Computed values

formula; case; functional; remark; result
H-covered 4H-SiC(000-1) with bilayer steps; reaction SiH3(g) + H* → SiH4(g) (abstraction by a radical) at a surface Si atom at a step's edge, 2.62 nm² cell; r²SCAN+rVV10; -; "Si-H distance at the transition state (a bond that the reaction forms) 1.74 Å; Si-H distance at the transition state (a bond that the reaction breaks) 1.82 Å; lower bound on the transition state's imaginary frequency 785 cm-1"
(2×1) Si(100) with Cl on every dimer atom, one each; etch step H(g) → H (on its neighbour Si), with the surface's Si-Si parted (the first reaction of H• near the Si-Si back bond of (*Si)2(*SiCl)SiCl), 1.18 nm² slab cell; r²SCAN+rVV10; the saddle may be that of another motion; "Si-H distance at the transition state (a bond that the reaction forms) 4.19 Å; lower bound on the transition state's imaginary frequency 170 cm-1"
Si(110) (rest of the surface covered with H); "reaction Si2H5* + H* → SiH2* + SiH4(g) (elimination from an adsorbed fragment; the group's SiH3 leaves with the other site's H, and its Si atom bonds to that site) at two bonded surface atoms (Ge-Si2H5 and Ge-H), A_cell = 1.25 nm²"; r²SCAN+rVV10; -; "Si-H distance at the transition state (a bond that the reaction forms) 1.52 Å; Si-Ge distance at the transition state (a bond that the reaction forms) 3.28 Å; Si-Si distance at the transition state (a bond that the reaction breaks) 3.54 Å; Ge-H distance at the transition state (a bond that the reaction breaks) 2.09 Å"